Simulation summary

- Hf6CuTeSe in P-6: r2SCAN+SOC formation energy -0.49 eV per atom
- Co4Al3 in I4/mmm: DFT (PBEsol) formation energy -0.24 eV per atom
- Cs4TaNb3N8 in P-4: SevenNet-l3i5 (machine-learned potential) formation energy -0.83 eV per atom
- ZrTaC2 in P-3m1: DFT-LDA formation energy -0.80 eV per atom
- VSn4Se10 in P-3m1: rVV10 formation energy -0.33 eV per atom
- Pt2PdNi4 in R3m, in the ferromagnetic phase: BEEF-vdW (remark: doubtful: it includes the strain energy of another functional's geometry) formation energy 0.07 eV per atom
- PbLa2ZrO6 in R32: r2SCAN meta-GGA formation energy -2.87 eV per atom
- TiCoAgAl in I-4m2: RPA@r2SCAN formation energy 0.00 eV per atom
- Hf4NiGa in P4/mcc: DFT (PBEsol) formation energy -0.38 eV per atom
- SnZn7S7Se in P3m1: PBEsol+D3(BJ) formation energy -0.75 eV per atom
- Al2SSe2 in Immm: RPA@r2SCAN formation energy -1.04 eV per atom
- Li2TeF6 in P-31c: WC (remark: doubtful: it includes the strain energy of another functional's geometry) formation energy -2.37 eV per atom
- LaIr2Al2 in I4/mmm: optB86b-vdW (remark: doubtful: it includes the strain energy of another functional's geometry) formation energy -0.83 eV per atom
- AgRhSi2 in P21/m: r2SCAN-L (remark: doubtful: it includes the strain energy of another functional's geometry) formation energy -0.15 eV per atom
- SrMgPd2Si2 in P-3m1: DFT-LDA (remark: doubtful: it includes the strain energy of another functional's geometry) formation energy -0.71 eV per atom
- K4Sn4As2SbP in Cm: DFT (PBEsol) formation energy -0.36 eV per atom
- C4Br2F6Te in C2/c: HSE06+D3(BJ) formation energy -0.82 eV per atom
- SrTiIrAl in F-43m: RPA@r2SCAN formation energy -0.12 eV per atom
- MgZnLa2Al2 in Immm: PET-MAD-S 1.6 (machine-learned potential) formation energy -0.35 eV per atom
- GdTlS2 in R-3m: DFT (PBEsol) formation energy -1.50 eV per atom
- Mn2V3GaS8 in R-3m: MACE-MPA-0 (machine-learned potential) (remark: not the ground state) formation energy -0.75 eV per atom
- K2ZnCoH6 in P-3m1: DFT (PBEsol) formation energy -0.22 eV per atom
- Mn2AgSnS4 in I-42m: r2SCAN meta-GGA (remark: doubtful: it includes the strain energy of another functional's geometry) formation energy -0.63 eV per atom
- Pd2SnS6 in C2/m: r2SCAN+D3(BJ) formation energy -0.41 eV per atom
- GeSn3TeSe3 in Immm: r2SCAN meta-GGA formation energy -0.29 eV per atom
- Co3Ni3Ge2Si2 in Cm: r2SCAN meta-GGA formation energy -0.18 eV per atom
- GeTe2 (germanium ditelluride) in I4/mcm: DFT-LDA formation energy 0.07 eV per atom
- MnCrB4 in P6/mmm: DFT (PBEsol) formation energy -0.35 eV per atom
- PdAu2In4 in R-3m: vdW-DF-C09 formation energy -0.21 eV per atom
- Li8SnSiO8 in Amm2: HSE06 hybrid DFT formation energy -2.20 eV per atom
- InAl2B2Sb4P in Imm2: optPBE-vdW (remark: doubtful: it includes the strain energy of another functional's geometry) formation energy 0.08 eV per atom
- Hf2W2C3 in C2/m: AM05 (remark: doubtful: it includes the strain energy of another functional's geometry) formation energy -0.59 eV per atom